Calculated properties

A Ga atom (bonded to 4 O at 1.83 to 1.89 Å) in amorphous GaZnO_x (Ga/Zn = 5/1) (sample 4, generated by quenching, no defect introduced) was studied in r2SCAN with semicore states (remark: such values missed their lab check; a learned potential made the glass), where its ⁷¹Ga C_Q equals 19.3 MHz.

Within r²SCAN, a Ga atom (bonded to 5 O; to 4 O without the defect; 3.58 Å from the defect) at an O vacancy (charge 0; the missing O was bonded to 1 In, 1 Ga and 1 Zn; nearest metals Ga at 1.5 Å, In at 1.6 Å, Zn at 2.2 Å, Ga at 3.3 Å and Ga at 3.6 Å) in In-Ga-Zn oxide (amorphous, 1:4:1 metal atomic ratio) (remark: such values missed their lab check; a learned potential made the glass) is found to have a ⁷¹Ga C_Q of -22.5 MHz and a η_Q of 0.49.

A Ga atom (bonded to 4 O; to 5 O without the defect; 2.52 Å from the defect) at an O vacancy (charge +2; the missing O was bonded to 2 In, 1 Ga and 1 Zn; nearest metals In at 2.3 Å, In at 2.5 Å, Ga at 2.5 Å, Zn at 2.5 Å and In at 3.3 Å) in In-Ga-Zn oxide (amorphous, 1:2:1 metal atomic ratio) was studied in LAK on r2SCAN geometries (remark: such values missed their lab check; a learned potential made the glass), where its ⁷¹Ga C_Q equals 13.6 MHz.

A Ga atom (bonded to 5 O; 3.12 Å from the defect) at an O vacancy (charge 0; the missing O was bonded to 3 Ga; nearest metals Ga at 1.6 Å, Ga at 1.6 Å, Ga at 2.7 Å, Ga at 3.1 Å and Ga at 3.6 Å) in glassy Ga2O3 was studied in r²SCAN (remark: such values missed their lab check; a learned potential made the glass; the sign means little, as η is near 1), where its ⁷¹Ga C_Q equals 11.2 MHz and its η_Q equals 0.92.

A Ga atom (bonded to 4 O; 3.34 Å from the defect) at an O vacancy (charge +2; the missing O was bonded to 1 In and 2 Ga; nearest metals In at 2.3 Å, Ga at 2.5 Å, Ga at 2.9 Å, Ga at 3.1 Å and Ga at 3.3 Å) in amorphous InGaO_x (In/Ga = 1/5) was studied in HSE06 on r2SCAN geometries (remark: such values missed their lab check; a learned potential made the glass; includes a lasting rearrangement of the glass), where its ⁷¹Ga C_Q equals -16.6 MHz.

Within HSE06 on r2SCAN geometries, a Ga atom (bonded to 4 O; 3.72 Å from the defect) at an O vacancy holding one H (charge +1; as H on metal; the missing O was bonded to 2 In and 1 Ga; nearest metals Ga at 1.7 Å, In at 2.1 Å, In at 2.3 Å, Ga at 3.4 Å and Ga at 3.5 Å) in amorphous InGaO_x (In/Ga = 1/2) (remark: such values missed their lab check; a learned potential made the glass) is found to have a ⁷¹Ga C_Q of 22.6 MHz.

A Ga atom (bonded to 4 O; 3.54 Å from the defect) at interstitial H (charge +1; as a hydroxyl; nearest metals Ga at 2.4 Å, Zn at 2.4 Å, Ga at 3.0 Å, Zn at 3.1 Å and Zn at 3.5 Å) in amorphous GaZnO_x (Ga/Zn = 1/1) was studied in r²SCAN (remark: such values missed their lab check; a learned potential made the glass), where its ⁷¹Ga C_Q equals 21.0 MHz and its η_Q equals 0.34.